a-In–Ga–Zn–O with cation ratio In:Ga:Zn = 4:1:1, Ga atom (bonded to 5 O; 3.77 Å from the defect) at an O vacancy with one H 3.7 Å away (charge -1; as H on metal; the missing O was bonded to 4 In; the metals nearest to the vacant site are Ga at 1.7 Å, In at 1.7 Å, In at 1.8 Å, In at 3.2 Å and Zn at 3.6 Å)
functional: LAK on r²SCAN geometries
remark: such values missed their lab check; a learned potential made the glass; it may ionize in a larger cell; metals trap two of the electrons, and in HSE06 such forms are almost never as stable as charge +1
⁷¹Ga QCC (C_Q): -15.1 MHz

a-In–Ga–Zn–O with cation ratio In:Ga:Zn = 3:2:1, Ga atom (bonded to 4 O; to 5 O without the defect; 2.04 Å from the defect) at an O vacancy (charge +2; the missing O was bonded to 2 In, 1 Ga and 1 Zn; nearest metals Ga at 2.0 Å, In at 2.1 Å, Zn at 2.2 Å, In at 2.2 Å and In at 3.4 Å)
functional: r2SCAN
remark: such values missed their lab check; a learned potential made the glass; the sign means little, as η is near 1
⁷¹Ga QCC (C_Q): -24.6 MHz
quadrupolar asymmetry: 0.91

a-In–Ga–Zn–O with cation ratio In:Ga:Zn = 2:3:1, Ga atom (bonded to 4 O; 3.50 Å from the defect) at interstitial H (charge -1; as a hydroxyl; nearest metals In at 2.3 Å, Ga at 2.5 Å, Ga at 2.6 Å, Ga at 2.7 Å and Zn at 3.0 Å)
functional: HSE06 on r²SCAN geometries
remark: such values missed their lab check; a learned potential made the glass; metals trap two of the electrons, and in HSE06 such forms are almost never as stable as charge +1; includes a lasting rearrangement of the glass; the sign means little, as η is near 1
⁷¹Ga QCC (C_Q): -20.2 MHz

amorphous Ga-Zn oxide (Ga:Zn = 1:2), Ga atom (bonded to 4 O; 3.33 Å from the defect) at interstitial H (charge -1; as a hydroxyl; nearest metals Zn at 2.4 Å, Zn at 2.6 Å, Zn at 2.6 Å, Zn at 2.6 Å and Zn at 2.7 Å)
functional: LAK on r²SCAN geometries
remark: such values missed their lab check; a learned potential made the glass; metals trap two of the electrons, and in HSE06 such forms are almost never as stable as charge +1; includes a lasting rearrangement of the glass
⁷¹Ga QCC (C_Q): 11.8 MHz

amorphous GaZnO_x (Ga/Zn = 1/1), Ga atom (bonded to 5 O; 2.83 Å from the defect) at interstitial H (charge -1; as a hydroxyl; nearest metals Ga at 2.4 Å, Zn at 2.5 Å, Zn at 2.5 Å, Ga at 2.8 Å and Ga at 3.0 Å)
functional: LAK on r²SCAN geometries
remark: such values missed their lab check; a learned potential made the glass; metals trap two of the electrons
⁷¹Ga QCC (C_Q): -15.1 MHz

amorphous In-Ga oxide (In:Ga = 1:5), Ga atom (bonded to 4 O and 1 H; to 5 O without the defect; 1.85 Å from the defect) at an O vacancy holding two H (charge 0; as two H on metals; the missing O was bonded to 3 Ga; nearest metals Ga at 1.9 Å, Ga at 1.9 Å, Ga at 2.1 Å, Ga at 3.1 Å and Ga at 3.6 Å)
functional: r2SCAN
remark: such values missed their lab check; a learned potential made the glass
⁷¹Ga QCC (C_Q): -28.8 MHz
quadrupolar asymmetry: 0.53

a-InGaZnO4 (cooling rate 3 K/ps), Ga atom (bonded to 5 O; 2.48 Å from the defect) at interstitial H (charge +1; as a hydroxyl; nearest metals Ga at 2.5 Å, In at 2.7 Å, Ga at 2.9 Å, In at 3.1 Å and Zn at 3.1 Å)
functional: LAK on r²SCAN geometries
remark: such values missed their lab check; a learned potential made the glass
⁷¹Ga QCC (C_Q): 11.3 MHz

amorphous Ga-Zn oxide (Ga:Zn = 5:1), Ga atom (bonded to 6 O; 3.61 Å from the defect) at an O vacancy with one H 4.0 Å away (charge +1; as H on metal; the missing O was bonded to 3 Ga; the metals nearest to the vacant site are Ga at 1.7 Å, Ga at 2.1 Å, Ga at 2.4 Å, Ga at 3.0 Å and Ga at 3.4 Å)
functional: r2SCAN
remark: such values missed their lab check; a learned potential made the glass; includes a lasting rearrangement of the glass
⁷¹Ga QCC (C_Q): 19.1 MHz
quadrupolar asymmetry: 0.40

amorphous InGaO_x (In/Ga = 1/2), Ga atom (bonded to 5 O at 1.85 to 2.18 Å), no defects, quench #8
functional: r²SCAN with semicore states
remark: such values missed their lab check; a learned potential made the glass
⁷¹Ga QCC (C_Q): 25.9 MHz

a-In–Ga–Zn–O with cation ratio In:Ga:Zn = 2:1:3, Ga atom (bonded to 4 O; 2.42 Å from the defect) at interstitial H (charge -1; as a hydroxyl; nearest metals Zn at 2.4 Å, Ga at 2.4 Å, Zn at 2.4 Å, Zn at 2.7 Å and Ga at 3.1 Å)
functional: LAK on r²SCAN geometries
remark: such values missed their lab check; a learned potential made the glass; it may ionize in a larger cell; metals trap two of the electrons, and in HSE06 such forms are almost never as stable as charge +1
⁷¹Ga QCC (C_Q): 24.6 MHz

a-In–Ga–Zn–O with cation ratio In:Ga:Zn = 5:1:6, Ga atom (bonded to 5 O; 3.65 Å from the defect) at an O vacancy (charge +2; the missing O was bonded to 2 In and 2 Zn; nearest metals Zn at 2.2 Å, In at 2.2 Å, Zn at 2.6 Å, In at 2.6 Å and Ga at 3.3 Å)
functional: r2SCAN
remark: such values missed their lab check; a learned potential made the glass
⁷¹Ga QCC (C_Q): 18.3 MHz
quadrupolar asymmetry: 0.29

amorphous Ga2O3, Ga atom (bonded to 5 O; 3.64 Å from the defect) at interstitial H (charge -1; as a hydroxyl; nearest metals Ga at 2.4 Å, Ga at 2.6 Å, Ga at 3.0 Å, Ga at 3.4 Å and Ga at 3.4 Å)
functional: HSE06 on r²SCAN geometries
remark: such values missed their lab check; a learned potential made the glass; metals trap two of the electrons; includes a lasting rearrangement of the glass
⁷¹Ga QCC (C_Q): -9.9 MHz

amorphous GaZnO_x (Ga/Zn = 1/5), Ga atom (bonded to 4 O; 3.22 Å from the defect) at an O vacancy holding one H (charge +1; as H on metal; the missing O was bonded to 1 Ga and 3 Zn; nearest metals Ga at 1.8 Å, Zn at 2.0 Å, Zn at 2.5 Å, Zn at 2.7 Å and Ga at 3.2 Å)
functional: HSE06 on r²SCAN geometries
remark: such values missed their lab check; a learned potential made the glass
⁷¹Ga QCC (C_Q): 26.9 MHz

amorphous In-Ga-Zn oxide (In:Ga:Zn = 1:2:1), Ga atom (bonded to 4 O; 2.46 Å from the defect) at interstitial H (charge +1; as a hydroxyl; nearest metals Ga at 2.5 Å, In at 2.7 Å, In at 3.0 Å, Zn at 3.0 Å and Ga at 3.1 Å)
functional: LAK on r²SCAN geometries
remark: such values missed their lab check; a learned potential made the glass
⁷¹Ga QCC (C_Q): 10.9 MHz

amorphous InGaO_x (In/Ga = 1/1), Ga atom (bonded to 5 O; to 4 O without the defect; 3.68 Å from the defect) at an O vacancy holding one H (charge -1; as H on metal; the missing O was bonded to 3 In and 1 Ga; nearest metals Ga at 1.9 Å, In at 2.4 Å, In at 2.6 Å, In at 2.7 Å and In at 3.1 Å)
functional: LAK on r²SCAN geometries
remark: such values missed their lab check; a learned potential made the glass; it may ionize in a larger cell; metals trap two of the electrons, and in HSE06 such forms are almost never as stable as charge +1; includes a lasting rearrangement of the glass; the sign means little, as η is near 1
⁷¹Ga QCC (C_Q): 18.2 MHz

amorphous In-Ga-Zn oxide (In:Ga:Zn = 1:3:2), Ga atom (bonded to 4 O; 3.85 Å from the defect) at an O vacancy (charge 0; the missing O was bonded to 2 In and 2 Zn; nearest metals Zn at 1.4 Å, In at 1.8 Å, Zn at 2.3 Å, In at 3.1 Å and Zn at 3.2 Å)
functional: HSE06 on r²SCAN geometries
remark: such values missed their lab check; a learned potential made the glass
⁷¹Ga QCC (C_Q): 11.1 MHz